PET-MAD-S 1.6 (machine-learned potential) gives Sn2KAsBr2 (space group P-6m2) a Voigt–Reuss–Hill shear modulus of 15.34 GPa, a VRH-averaged elastic modulus E of 39.44 GPa, a single-crystal elastic constant C11 of 43.55 GPa, a single-crystal elastic constant C12 of 21.45 GPa, a single-crystal elastic constant C13 of 21.88 GPa and a single-crystal elastic constant C33 of 61.34 GPa.
DFT-LDA predicts that wurtzite AlP has a single-crystal elastic constant C13 of 47.82 GPa, a single-crystal elastic constant C33 of 178.6 GPa, a single-crystal elastic constant C44 of 36.92 GPa, a Poisson's ratio (Hill) of 0.284, a Vickers hardness (empirical model) of 6.869 GPa and a longitudinal sound velocity vl (polycrystalline) of 7.938 km s⁻¹. As measured, AlP (zincblende, F-43m) has a Knoop hardness of 500 kgf/mm² (300 K).
GGA-PBEsol predicts that TiGe3O6 (space group P4/mmm) has a density of 5.519 g/cm3, a mean nearest-neighbour distance of 2.026 Å, an a of 3.808 Å, a c-axis length of 7.506 Å and a d_avg (Ge site to first-shell neighbours) of 2.519 Å.
PBE+D3(BJ) gives InAuAsCl (space group P3m1) a density of states N(E) averaged over approximately EF ± 0.2 eV of 0.446 states/eV per atom and an average band velocity magnitude at EF of 4.023 10⁵ m/s.
GGA-PBE predicts that ordered PbHf0.5Zr0.5O3 (space group P4mm) (biaxial ε∥ = -1%, (100) plane) (remark: doubtful) has a reciprocal of the direction-averaged inverse hole effective mass of 0.568 m_e.
GGA-PBEsol predicts that PdHg2Zn (space group Pmm2) has a density of states N(E) averaged over approximately EF ± 0.2 eV of 0.325 states/eV per atom and an average band velocity magnitude at EF of 9.160 10⁵ m/s.
GGA-PBEsol predicts that Al4TiCo2 (space group Cm) (-2.25% [001] uniaxial strain) has a V/N of 13.2 Å3/atom.
PET-OMAD-S (machine-learned potential) gives Sn6LaCa (space group P4/mmm) (+2% (110) biaxial strain, out-of-plane dimension fixed) an E_strain of 7.475 meV per atom and an average in-plane stress (tensile positive) of 2.175 GPa.
GGA-PBE gives ZrRu3C (space group Pm-3m) a V/N of 13.7 Å3/atom.
GGA-PBE predicts that HfZrTi2O8 (space group C2/m) has a V/N of 11.8 Å3/atom.
r²SCAN gives a sheet of Ga5InTe6 (in-plane strain: +2.4%, biaxial) an E_vac − E_CBM of 3.72 eV.
r²SCAN gives CaZn2 (space group P6/mmm) (+2% biaxial strain in the (0001) plane) a (0001) out-of-plane strain of -3.667 %.